(121) ZrGe7O16 surface in Immm by r2SCAN => E_surf 1.14 J/m²
BaRh8Ga6Bi2 in P4/mmm by r2SCAN => net spin moment 0.00 μB per atom
Hf10Ge4Si8SbTe in Pmm2 by r2SCAN => shear elastic modulus 83 GPa, elastic modulus 205 GPa
Li2MnC in P6/mmm by r2SCAN => shear elastic modulus 51 GPa, elastic modulus 119 GPa
GaVI2Br in Pnma by r²SCAN+rVV10 => electron effective mass m* 0.87 mₑ
Y11W12SbO48 in Cm by r²SCAN+U (remark: the magnetic order is undecided) => maximum magnetic moment on an individual atom 0.44 μ_B, magnetization 0.15 T, ferromagnetic stabilization energy relative to the lowest competing magnetic order 0.0 meV per magnetic atom
ScV2N in P4/nmm, (001) surface by r2SCAN => E_surf 1.35 J/m²
(110) Fe2MnSi surface in Fm-3m, slab: large by the study of adsorption in BEEF-vdW (on RPBE's structures) => Bayesian error estimate σ for the adsorption energy of nitrogen (BEEF-vdW) 0.29 eV, Bayesian error estimate σ for the adsorption energy of oxygen (BEEF-vdW) 0.18 eV, σ_BEEF-vdW(ΔE_ads(N) − ΔE_ads(O)) 0.25 eV
Ta4BC3 in Cmcm by r2SCAN => shear elastic modulus 212 GPa, elastic modulus 522 GPa
(01-12) CaPbLaOF5 surface in P3m1 by r2SCAN => E_surf 0.47 J/m²
InMo3O6 in P-62m by r2SCAN => average volume per atom 14.9 Å^3/atom
Ba7EuZr2Ti6O24 in R3m by r2SCAN => average volume per atom 13.4 Å^3/atom
Mg6Pd5HfBr36 in C2, lithium on the magnesium site (Li_Mg) by the study of a defect (r²SCAN+rVV10, against HSE06's band edges, with one trapped carrier's self-interaction removed) => dopant formation energy at mid-gap 0.87 eV
Ag12Cd6Sn4TaMoTe12Se12 in C2 by r²SCAN+rVV10 => bulk modulus 46 GPa
Mn2CoSb in P4/nmm by r2SCAN => calculated Eg 0.00 eV
(110) CaBi4O9 surface in P2/c by r2SCAN => E_surf 0.62 J/m²
zinc(II) oxide (ZnO) in Pm-3n by HSE06 => ΔEf -1.47 eV atom⁻¹ [experimental value: ZnO (P63mc): formation enthalpy = -350.46 kJ/mol (single crystal, 298.15 K, calorimetry)]
aluminium tantalate (AlTaO4) in C2/m by HSE06 => calculated smallest valence-to-conduction band separation at the same k-point 6.11 eV
Os2Ga5Si in Pc by r2SCAN => calculated Eg 0.00 eV
CsBaI3 in Pnma by r2SCAN => calculated Eg 4.75 eV
CaAgSF in Pccm by r2SCAN => ΔEf -2.24 eV atom⁻¹
MgZr8Al2Pb3SnN4 in P3m1 by r2SCAN => mass per unit volume 7.46 g/cm³, decomposition energy (negative if stable) 94 meV per atom, cohesive energy of the solid 5.47 eV atom⁻¹, DOS(EF) 0.39 per eV per atom
CrZr31O15N33 in P1 by r2SCAN (remark: the magnetic order is undecided) => maximum magnetic moment on an individual atom 0.88 μ_B
NbMoFeCoSi2 in Pmn2_1 by r2SCAN => calculated Eg 0.00 eV